Calculated properties

We ran SevenNet-l3i5 (machine-learned potential) on IrNb4Ti4 (I4/mmm) and found that its mean atomic volume is 17.0 Å3/atom.
When ditantalum silicide (Pnma) is calculated with PET-OMat-S (machine-learned potential), the mean atomic volume is 16.5 Å3/atom.